PBEsol on rescaled r2SCAN geometries predicts that S trapped at a vacancy of Al in RhAl (Pm-3m) (S next to 8 Rh and 5 Al) (remark: not checked against measurements; the small cell strains the interstitial, raising its energy) has a ZPE-uncorrected E_bind(S_i–vacancy) with attraction taken as positive of 3.76 eV and an energy released when the vacancy captures an interstitial S atom (positive if exothermic, with r²SCAN zero-point correction) of 3.80 eV.